1. silicon-I, O at an interstitial site next to N at a substitutional site, charge -1, C1 symmetry, local vibrational mode: the 3rd highest of 4: PBEsol at r2SCAN's lattice harmonic wavenumber (64-site cell, one k-point) 689 cm-1
2. amorphous SiO2 with 4.1 OH per nm², band of the antisymmetric deformation of CH3 bonded to N (mixed with the umbrella of CH3 bonded to N; 8 modes per cell) at the reacting site before the step O-H* + O-Hf(C5H5)(NMe2)2* → (O)2Hf(C5H5)(NMe2)* + HNMe2 (earlier: HfCp(NMe2)3 binds at O-H and loses NMe2 as HNMe2), 1.5 nm² cell: rev-vdW-DF2 (remark: such values missed their lab check in r2SCAN+rVV10; one small patch, and a learned potential made the glass) harmonic wavenumber (intensity-weighted mean) 1434 cm-1